{"formula": "FSG dielectric (SiOF) with [F] = 7 at.% (Si₃₆F₈O₆₈)", "case": "reaction Si-O + HCl → Si-Cl + H-O of one molecule with one Si-O bond, one typical bond, r = 1.62 Å, θ(Si–O–Si) = 142°, nearest neighbors of attacked Si: 4 O, of leaving O: 2 Si", "xc": "PBE0-D3(BJ) on r2SCAN+rVV10 geometries", "remark": "the same calculation in r2SCAN+rVV10 missed its lab check on reaction energies; the glass is a bond-switching model", "overall reaction energy from the free gas molecule and guest-free glass to the product (negative if downhill) [eV]": 1.03}
{"formula": "loss of Cl from Al(CH₃CH(CH₂)CH₃)2Cl* to form Al(CH₃CH(CH₂)CH₃)2* + Cl* on the RhAl(110) facet with a mixed aluminum–rhodium top layer", "xc": "rev-vdW-DF2", "remark": "this method puts whole depositions too far uphill; an adsorbate has partly split", "ΔE_r (each adsorbed species calculated separately) [eV]": -0.04}